Computed values

PET-OMat-S (machine-learned potential) predicts that LaYRh2As2 in Imm2 (1 + 1 superlattice) has an average volume per atom of 21 A^3/atom.